Calculated properties

Q: What does r²SCAN shifted to the HSE06 gap give for LiNa3P2O7 [No. 20]?
A: The photon energy at which the direct absorption coefficient reaches 1 μm⁻¹ is 8.15 eV, the theoretical E_onset − E_g is 1.22 eV, the photon energy at which the direct absorption coefficient reaches 10 μm⁻¹ is 8.64 eV, the α_dir(589 nm) is 0.00 per μm and the ideal solar cell efficiency for a 0.5 μm thick absorber with direct absorption only is 0.0 %.

Q: What does r²SCAN+rVV10 shifted to the HSE06 gap give for CrCsP2Se2S5 [No. 5]?
A: The photon energy at which the direct absorption coefficient reaches 1 μm⁻¹ is 2.89 eV, the theoretical E_onset − E_g is 0.08 eV, the photon energy at which the direct absorption coefficient reaches 10 μm⁻¹ is 3.32 eV, the α_dir(589 nm) is 0.00 per μm and the ideal solar cell efficiency for a 0.5 μm thick absorber with direct absorption only is 5.7 %.

Task: estimate the r²SCAN shifted to the HSE06 gap + SOC result for K6I5Br [No. 12].
Answer: photon energy at which the direct absorption coefficient reaches 1 μm⁻¹ 4.77 eV, theoretical E_onset − E_g 0.06 eV, photon energy at which the direct absorption coefficient reaches 10 μm⁻¹ 5.84 eV, α_dir(589 nm) 0.00 per μm and ideal solar cell efficiency for a 0.5 μm thick absorber with direct absorption only 0.0 %

Q: What does r²SCAN+rVV10 shifted to the HSE06 gap give for C16H18S2 [No. 2]?
A: The photon energy at which the direct absorption coefficient reaches 1 μm⁻¹ is 4.42 eV, the theoretical E_onset − E_g is 0.25 eV, the photon energy at which the direct absorption coefficient reaches 10 μm⁻¹ is 4.61 eV, the α_dir(589 nm) is 0.00 per μm and the ideal solar cell efficiency for a 0.5 μm thick absorber with direct absorption only is 0.0 %.

Q: What does r²SCAN shifted to the HSE06 gap give for Er2TbNa3S6 [No. 12] (remark: 4f levels left out)?
A: The photon energy at which the direct absorption coefficient reaches 1 μm⁻¹ is 4.07 eV, the theoretical E_onset − E_g is 0.84 eV, the photon energy at which the direct absorption coefficient reaches 10 μm⁻¹ is 4.13 eV, the α_dir(589 nm) is 0.00 per μm and the ideal solar cell efficiency for a 0.5 μm thick absorber with direct absorption only is 0.0 %.

Task: estimate the r²SCAN shifted to the HSE06 gap result for CuMgNaH4 [No. 11].
Answer: photon energy at which the direct absorption coefficient reaches 1 μm⁻¹ 4.01 eV, theoretical E_onset − E_g 0.37 eV, photon energy at which the direct absorption coefficient reaches 10 μm⁻¹ 4.44 eV, α_dir(589 nm) 0.00 per μm and ideal solar cell efficiency for a 0.5 μm thick absorber with direct absorption only 0.0 %

Task: estimate the r²SCAN+U shifted to the HSE06 gap result for MnCo3Na3O8 [No. 166].
Answer: photon energy at which the direct absorption coefficient reaches 1 μm⁻¹ 3.75 eV, theoretical E_onset − E_g 0.04 eV, photon energy at which the direct absorption coefficient reaches 10 μm⁻¹ 4.13 eV, α_dir(589 nm) 0.00 per μm and ideal solar cell efficiency for a 0.5 μm thick absorber with direct absorption only 0.4 %

Task: estimate the r²SCAN+rVV10 shifted to the HSE06 gap result for C14H11N3S [No. 5].
Answer: photon energy at which the direct absorption coefficient reaches 1 μm⁻¹ 3.47 eV, theoretical E_onset − E_g 0.12 eV, photon energy at which the direct absorption coefficient reaches 10 μm⁻¹ 3.81 eV, α_dir(589 nm) 0.00 per μm and ideal solar cell efficiency for a 0.5 μm thick absorber with direct absorption only 1.3 %

Task: estimate the r²SCAN+U shifted to the HSE06 gap result for ULiSiO5 [No. 15].
Answer: photon energy at which the direct absorption coefficient reaches 1 μm⁻¹ 5.19 eV, theoretical E_onset − E_g 1.20 eV, photon energy at which the direct absorption coefficient reaches 10 μm⁻¹ 5.38 eV, α_dir(589 nm) 0.00 per μm and ideal solar cell efficiency for a 0.5 μm thick absorber with direct absorption only 0.0 %

Task: estimate the r²SCAN shifted to the HSE06 gap result for stillwellite-type NdSiBO5 [No. 144] (remark: 4f levels left out).
Answer: photon energy at which the direct absorption coefficient reaches 1 μm⁻¹ 7.64 eV, theoretical E_onset − E_g 0.43 eV, photon energy at which the direct absorption coefficient reaches 10 μm⁻¹ 7.91 eV, α_dir(589 nm) 0.00 per μm and ideal solar cell efficiency for a 0.5 μm thick absorber with direct absorption only 0.0 %

Q: What does r²SCAN+U shifted to the HSE06 gap give for Li2Ni(PO4)F [Pnma]?
A: The photon energy at which the direct absorption coefficient reaches 1 μm⁻¹ is 5.50 eV, the theoretical E_onset − E_g is 0.10 eV, the photon energy at which the direct absorption coefficient reaches 10 μm⁻¹ is 6.02 eV, the α_dir(589 nm) is 0.00 per μm and the ideal solar cell efficiency for a 0.5 μm thick absorber with direct absorption only is 0.0 %.

Task: estimate the r²SCAN+U shifted to the HSE06 gap result for Na2NiSe2O8 [No. 2].
Answer: photon energy at which the direct absorption coefficient reaches 1 μm⁻¹ 5.42 eV, theoretical E_onset − E_g 0.61 eV, photon energy at which the direct absorption coefficient reaches 10 μm⁻¹ 5.93 eV, α_dir(589 nm) 0.00 per μm and ideal solar cell efficiency for a 0.5 μm thick absorber with direct absorption only 0.0 %

Q: What does r²SCAN shifted to the HSE06 gap give for YNaAs2O7 [No. 5]?
A: The photon energy at which the direct absorption coefficient reaches 1 μm⁻¹ is 5.98 eV, the theoretical E_onset − E_g is 0.19 eV, the photon energy at which the direct absorption coefficient reaches 10 μm⁻¹ is 6.86 eV, the α_dir(589 nm) is 0.00 per μm and the ideal solar cell efficiency for a 0.5 μm thick absorber with direct absorption only is 0.0 %.

Task: estimate the r²SCAN+rVV10 shifted to the HSE06 gap result for C15H11ClLiN3O4 [P-1].
Answer: photon energy at which the direct absorption coefficient reaches 1 μm⁻¹ 3.67 eV, theoretical E_onset − E_g 0.06 eV, photon energy at which the direct absorption coefficient reaches 10 μm⁻¹ 3.69 eV, α_dir(589 nm) 0.00 per μm and ideal solar cell efficiency for a 0.5 μm thick absorber with direct absorption only 0.6 %

Q: What does r²SCAN+rVV10 shifted to the HSE06 gap give for CsHBrF [Pm]?
A: The photon energy at which the direct absorption coefficient reaches 1 μm⁻¹ is 5.73 eV, the theoretical E_onset − E_g is 0.12 eV, the photon energy at which the direct absorption coefficient reaches 10 μm⁻¹ is 6.64 eV, the α_dir(589 nm) is 0.00 per μm and the ideal solar cell efficiency for a 0.5 μm thick absorber with direct absorption only is 0.0 %.

Q: What does r²SCAN+rVV10 shifted to the HSE06 gap give for Tl2ScInBr6 [R-3]?
A: The photon energy at which the direct absorption coefficient reaches 1 μm⁻¹ is 3.16 eV, the theoretical E_onset − E_g is 0.27 eV, the photon energy at which the direct absorption coefficient reaches 10 μm⁻¹ is 3.23 eV, the α_dir(589 nm) is 0.00 per μm and the ideal solar cell efficiency for a 0.5 μm thick absorber with direct absorption only is 3.0 %.

Q: What does r²SCAN+rVV10 shifted to the HSE06 gap give for LuBr3 [No. 148]?
A: The photon energy at which the direct absorption coefficient reaches 1 μm⁻¹ is 5.50 eV, the theoretical E_onset − E_g is 0.30 eV, the photon energy at which the direct absorption coefficient reaches 10 μm⁻¹ is 5.70 eV, the α_dir(589 nm) is 0.00 per μm and the ideal solar cell efficiency for a 0.5 μm thick absorber with direct absorption only is 0.0 %.

Task: estimate the r²SCAN+rVV10 shifted to the HSE06 gap result for CuC6H8O4·2H2O [P-1].
Answer: photon energy at which the direct absorption coefficient reaches 1 μm⁻¹ 4.65 eV, theoretical E_onset − E_g 0.56 eV, photon energy at which the direct absorption coefficient reaches 10 μm⁻¹ 5.68 eV, α_dir(589 nm) 0.00 per μm and ideal solar cell efficiency for a 0.5 μm thick absorber with direct absorption only 0.0 %

Q: What does r²SCAN+rVV10 shifted to the HSE06 gap give for C15H16N4O4 [C2221]?
A: The photon energy at which the direct absorption coefficient reaches 1 μm⁻¹ is 3.38 eV, the theoretical E_onset − E_g is 0.14 eV, the photon energy at which the direct absorption coefficient reaches 10 μm⁻¹ is 3.38 eV, the α_dir(589 nm) is 0.00 per μm and the ideal solar cell efficiency for a 0.5 μm thick absorber with direct absorption only is 1.8 %.

Task: estimate the r²SCAN+rVV10 shifted to the HSE06 gap result for MgCs2I2Br2 [No. 139].
Answer: photon energy at which the direct absorption coefficient reaches 1 μm⁻¹ 4.42 eV, theoretical E_onset − E_g 0.45 eV, photon energy at which the direct absorption coefficient reaches 10 μm⁻¹ 5.47 eV, α_dir(589 nm) 0.00 per μm and ideal solar cell efficiency for a 0.5 μm thick absorber with direct absorption only 0.0 %

Q: What does r²SCAN shifted to the HSE06 gap give for RaPdF4 [Cmc21]?
A: The photon energy at which the direct absorption coefficient reaches 1 μm⁻¹ is 3.75 eV, the theoretical E_onset − E_g is 0.02 eV, the photon energy at which the direct absorption coefficient reaches 10 μm⁻¹ is 4.04 eV, the α_dir(589 nm) is 0.00 per μm and the ideal solar cell efficiency for a 0.5 μm thick absorber with direct absorption only is 0.4 %.

Q: What does r²SCAN shifted to the HSE06 gap give for ZnB2O4 [No. 15]?
A: The photon energy at which the direct absorption coefficient reaches 1 μm⁻¹ is 7.03 eV, the theoretical E_onset − E_g is 0.49 eV, the photon energy at which the direct absorption coefficient reaches 10 μm⁻¹ is 7.78 eV, the α_dir(589 nm) is 0.00 per μm and the ideal solar cell efficiency for a 0.5 μm thick absorber with direct absorption only is 0.0 %.

Q: What does r²SCAN shifted to the HSE06 gap give for Cd4Te4O14 [No. 2]?
A: The photon energy at which the direct absorption coefficient reaches 1 μm⁻¹ is 3.96 eV, the theoretical E_onset − E_g is 0.36 eV, the photon energy at which the direct absorption coefficient reaches 10 μm⁻¹ is 4.26 eV, the α_dir(589 nm) is 0.00 per μm and the ideal solar cell efficiency for a 0.5 μm thick absorber with direct absorption only is 0.1 %.

Q: What does r²SCAN+rVV10 shifted to the HSE06 gap give for cryolite-type YNa3Cl6?
A: The photon energy at which the direct absorption coefficient reaches 1 μm⁻¹ is 6.76 eV, the theoretical E_onset − E_g is 0.09 eV, the photon energy at which the direct absorption coefficient reaches 10 μm⁻¹ is 6.82 eV, the α_dir(589 nm) is 0.00 per μm and the ideal solar cell efficiency for a 0.5 μm thick absorber with direct absorption only is 0.0 %.

Task: estimate the r²SCAN shifted to the HSE06 gap result for In2Ra3O5F2 [No. 139].
Answer: photon energy at which the direct absorption coefficient reaches 1 μm⁻¹ 3.76 eV, theoretical E_onset − E_g 0.92 eV, photon energy at which the direct absorption coefficient reaches 10 μm⁻¹ 5.10 eV, α_dir(589 nm) 0.00 per μm and ideal solar cell efficiency for a 0.5 μm thick absorber with direct absorption only 0.3 %

Q: What does r²SCAN+rVV10 shifted to the HSE06 gap give for Ba2(C2HO4)2(C2O4)·2H2O [No. 14]?
A: The photon energy at which the direct absorption coefficient reaches 1 μm⁻¹ is 5.63 eV, the theoretical E_onset − E_g is 1.06 eV, the photon energy at which the direct absorption coefficient reaches 10 μm⁻¹ is 6.27 eV, the α_dir(589 nm) is 0.00 per μm and the ideal solar cell efficiency for a 0.5 μm thick absorber with direct absorption only is 0.0 %.

Q: What does r²SCAN shifted to the HSE06 gap give for NbMgO3F [No. 12]?
A: The photon energy at which the direct absorption coefficient reaches 1 μm⁻¹ is 6.09 eV, the theoretical E_onset − E_g is 0.06 eV, the photon energy at which the direct absorption coefficient reaches 10 μm⁻¹ is 6.29 eV, the α_dir(589 nm) is 0.00 per μm and the ideal solar cell efficiency for a 0.5 μm thick absorber with direct absorption only is 0.0 %.

Task: estimate the r²SCAN+rVV10 shifted to the HSE06 gap result for C19H13BrO2 [P21].
Answer: photon energy at which the direct absorption coefficient reaches 1 μm⁻¹ 3.60 eV, theoretical E_onset − E_g 0.02 eV, photon energy at which the direct absorption coefficient reaches 10 μm⁻¹ 3.99 eV, α_dir(589 nm) 0.00 per μm and ideal solar cell efficiency for a 0.5 μm thick absorber with direct absorption only 0.8 %

Q: What does r²SCAN shifted to the HSE06 gap give for TlCs2F5 [No. 12]?
A: The photon energy at which the direct absorption coefficient reaches 1 μm⁻¹ is 5.45 eV, the theoretical E_onset − E_g is 0.41 eV, the photon energy at which the direct absorption coefficient reaches 10 μm⁻¹ is 5.87 eV, the α_dir(589 nm) is 0.00 per μm and the ideal solar cell efficiency for a 0.5 μm thick absorber with direct absorption only is 0.0 %.

Task: estimate the r²SCAN+U shifted to the HSE06 gap result for SnSc2MnO6 [No. 146].
Answer: photon energy at which the direct absorption coefficient reaches 1 μm⁻¹ 4.30 eV, theoretical E_onset − E_g 0.68 eV, photon energy at which the direct absorption coefficient reaches 10 μm⁻¹ 4.65 eV, α_dir(589 nm) 0.00 per μm and ideal solar cell efficiency for a 0.5 μm thick absorber with direct absorption only 0.1 %

Q: What does r²SCAN shifted to the HSE06 gap give for AgC4PN4F2 [No. 57]?
A: The photon energy at which the direct absorption coefficient reaches 1 μm⁻¹ is 5.40 eV, the theoretical E_onset − E_g is 0.01 eV, the photon energy at which the direct absorption coefficient reaches 10 μm⁻¹ is 5.48 eV, the α_dir(589 nm) is 0.00 per μm and the ideal solar cell efficiency for a 0.5 μm thick absorber with direct absorption only is 0.0 %.

Task: estimate the r²SCAN shifted to the HSE06 gap result for Na6OCl4 [No. 167].
Answer: photon energy at which the direct absorption coefficient reaches 1 μm⁻¹ 3.68 eV, theoretical E_onset − E_g 0.33 eV, photon energy at which the direct absorption coefficient reaches 10 μm⁻¹ 6.51 eV, α_dir(589 nm) 0.00 per μm and ideal solar cell efficiency for a 0.5 μm thick absorber with direct absorption only 0.9 %